Na2TcI6 (R-3), sheet, 2 layers by vdW-DF3-opt1 → work function 5.93 eV
Sc2Se (Pnma, #62), (100) face, thickness t = 10.8 Å by HSE → work function 3.48 eV
GaCoZr4 (P4/mcc, #124), (101) face, thickness t = 6.2 Å by vdW-DF3-opt1 → work function 3.85 eV
RuNiLaGe2 (I-4m2, #119), (100) face, thickness t = 8.1 Å by HSE (remark: doubtful: the cells may differ in a second way, such as a distortion that only some of them made, so their differences needn't come from the stated change) → work function 4.04 eV
BiAu, slab model of the (110) surface, roughly 10 Å in thickness, outermost Au sites occupied by Pd by HSE → work function 4.29 eV
Mg3CaSr2 (P4/mmm, #123), (110) face, thickness t = 5.7 Å by r²SCAN → work function 2.72 eV
Ta5Mo4Pt (P4/mmm), (101) surface, 12.6 Å film by HSE (remark: doubtful: the cells may differ in a second way, such as a distortion that only some of them made, so their differences needn't come from the stated change) → work function 3.70 eV
Ti2MoCu (Fm-3m), (110) surface, 6.5 Å film by GGA-PBEsol → work function 4.38 eV
RhCo2Ni (P3m1), (11-20) surface, 6.4 Å film by r²SCAN → work function 4.42 eV
Nb3Ni5Sb5 (C2), (100) surface, 13.8 Å film by r²SCAN (remark: doubtful: the k-mesh, or the interpolation on it, may be too coarse) → work function 4.46 eV
Ni3Pt4Co2 (C2/m, #12), (001) face, thickness t = 12.8 Å by HSE → work function 4.54 eV
Hf2CBi (P63/mmc, #194), (11-20) face, thickness t = 6.8 Å by HSE → work function 3.96 eV